{"formula": "bare W(110) versus amorphous Si3N4 with surface densities of 4.3 nm⁻² NH2 and 4.3 nm⁻² NH", "case": "initial uptake of bis(cyclopentadienyl)dimethylhafnium after the inhibitor acetylacetone (enol) (100 Pa; a layer with a one-molecule gap in each cell wherever it stays), precursor supplied at 10 Pa", "xc": "transition-state theory on optB88-vdW//r2SCAN+rVV10 (no better than guessing on published processes)", "remark": "r2SCAN+rVV10 missed its lab check on sticking probabilities; first steps on ideal surfaces, not a film's selectivity; one patch of a glass that a learned potential made; the slab has a lower form; this approach missed its lab check on selectivity; uptake on W(110) is rough", "log10 of the uptake rate ratio of W(110) to Si3N4 at 150 °C": 28.1}